Within HSE06, a (101) slab of Sc2Sb (thickness ~7 Å, Y replacing the outermost Sc atoms) is found to have a calculated band-gap energy of 0.00 eV.

NaRuO3 (C2/m, No. 12) was studied in N12, where its volume equals 11.9 Å³/atom.

Br substituting for I (2-fold site) in Cs2CaI4 (I4/mmm) (1 in 20) was studied in PBEsol, where its energy of substitution equals -0.38 eV.

Y4SnC2Bi (11-20) (P-6m2, No. 187) (7.2 Å thin film) was studied in HISS, where its electron work function equals 2.42 eV.

Within r2SCAN, SrReO3 (110) (C2/m, No. 12) (15.6 Å thin film) is found to have an E_surf of 0.87 J/m2.

Manganese on the boron site in wurtzite boron phosphide (P63mc, No. 186) (site fraction 1/36) was studied in r2SCAN, where its energy of substitution equals 3.21 eV.

Pd2AgSn4 (R-3m, No. 166) was studied in MACE-MPA-0 (machine-learned potential), where its min. optical phonon freq. at Γ (imag. as negative) equals 42.42 1/cm.

Within r2SCAN+D3(BJ), neutral helium at an interstitial site in NaAuSe2 (P21/c, No. 14) (32-atom host supercell, chemical potentials taken from the elemental phases) (remark: doubtful: it includes the strain energy of another functional's geometry) is found to have an E_form of 0.72 eV.

Mn substituting for Pd in Pd2NiTe4 (C2/m) (1 in 8) was studied in PBEsol, where its energy of substitution equals 0.69 eV.

MgYPdAu (110) (F-43m, No. 216) (7.2 Å thin film) was studied in r2SCAN, where its E_surf equals 1.04 J/m2.

CaRuB (100) (P4/nmm, No. 129) (9.9 Å thin film) was studied in mBEEF (remark: doubtful: it includes the strain energy of another functional's geometry), where its E_surf equals 1.35 J/m2.

Within r2SCAN, MgZn6Se7 (R3m, No. 160) is found to have an a-axis lattice constant of 4.031 Å and a c-axis length of 69.29 Å.

Sr2Pb4TeSe5 (C2/m, No. 12) was studied in MACE-MPA-0 (machine-learned potential), where its isotropic aggregate VS equals 1.852 km/s and its θD from the mean sound velocity equals 193.9 K.

Within vdW-DF-C09, Mg2Nb2O7 (010) (C2/m, No. 12) (13.1 Å thin film) (remark: doubtful: it includes the strain energy of another functional's geometry) is found to have an E_surf of 0.95 J/m2.

Within vdW-DF-cx, Y2VAsO8 (100) (I-4m2, No. 119) (3.5 Å thin film) is found to have a calculated direct band gap of 3.744 eV.

Within mBEEF, fergusonite gadolinium niobate is found to have a maximum site-projected spin moment of 6.823 Bohr magnetons.

The (010) surface of PtSn2 (P21/c) (9.9 Å film) was studied in r2SCAN, where its E_surf equals 0.87 J/m2.

Within MACE-MPA-0 (machine-learned potential), Cr4AlTe8 (F-43m, No. 216) is found to have a G_Hill of 16.82 GPa, a Young's modulus (Voigt–Reuss–Hill average) of 43.47 GPa, an elastic stiffness constant C11 of 52.03 GPa, an elastic stiffness constant C12 of 26.37 GPa, an elastic stiffness constant C44 of 20.16 GPa and a ν_VRH of 0.292.

Ti2Rh3 (001) (I4/mmm, No. 139) (14.9 Å thin film) was studied in HSE06, where its N(E) within ~0.2 eV of EF equals 0.439 states/eV per atom.

HfSb (P213, No. 198) was studied in r2SCAN, where its compression modulus equals 118 GPa.

Nb3WMo2 (Imma, No. 74) was studied in PBEsol, where its volume equals 16.4 Å³/atom.

Within r2SCAN, Y6GeTe3Se2 (010) (C2/m, No. 12) (12.4 Å thin film) is found to have an electron work function of 2.75 eV.

Within SevenNet-l3i5 (machine-learned potential), a neutral aluminum interstitial in CePtAl4Ge2 (R-3m, No. 166) (32-atom host supercell, chemical potentials taken from the elemental phases) is found to have an E_form of 0.40 eV.

Within PBEsol, platinum on the nickel site (next to 12 Ni) in Ni7Sn (Fm-3m, No. 225) (site fraction 1/28) is found to have a N(E) within ~0.4 eV of EF of 1.351 states/eV per atom, a spin polarization ratio near the Fermi energy of -33.32 % and a maximum site-projected spin moment of 0.585 Bohr magnetons.

Within HISS, the neutral ytterbium vacancy in cubic Laves phase YbNi2 (supercell of 24 atoms) is found to have a spin polarization ratio near the Fermi energy of -36.24 %, a total magnetization of the cell of 6.228 Bohr magnetons and a maximum site-projected spin moment of 0.772 Bohr magnetons.

Tantalum on the titanium site in TiRhPdCu (Pmmm, No. 47) (site fraction 1/8) was studied in r2SCAN+SOC, where its N(E) within ~0.4 eV of EF equals 0.503 states/eV per atom.

Within HSE06, HgTl2SnI4 (010) (C2/m, No. 12) (4.6 Å thin film) is found to have an ionization energy of 5.92 eV.

Within HSE06, La2NiTiO6 (11-20) (R-3, No. 148) (8.3 Å thin film) (remark: not the ground state) is found to have an E_surf of 1.04 J/m2.

As substituting for P in Ti8C3P2N3 (P-3m1) (25% As) was studied in r2SCAN, where its a-axis lattice constant equals 3.098 Å, its c-axis length equals 21.39 Å, its mean dopant–neighbour distance over the 6 closest atoms equals 2.598 Å and its relative change in mean atomic volume equals 0.738 %.

Zinc on the silver site (site 1 of 2) in Ag2TlAlS4 (I-4, No. 82) (site fraction 1/8) was studied in r2SCAN, where its a-axis lattice constant equals 5.819 Å, its c-axis length equals 11.00 Å, its mean dopant–neighbour distance over the 4 closest atoms equals 2.349 Å and its relative change in mean atomic volume equals -0.277 %.

Within HISS, neutral gallium on the magnesium site (next to 2 Ga and 10 Mg) in Mg14GaSn (P-6m2, No. 187) (supercell of 32 atoms) is found to have a N(E) within ~0.4 eV of EF of 0.354 states/eV per atom.

Within DD-r2SCANH, a neutral chlorine interstitial in Na2ScTlCl6 (R3, No. 146) (supercell of 40 atoms) is found to have a calculated maximum gap around the Fermi energy of 3.196 eV, a calculated highest occupied to lowest unoccupied eigenvalue gap of 2.582 eV, a total magnetization of the cell of 1 Bohr magnetons and a maximum site-projected spin moment of 0.362 Bohr magnetons.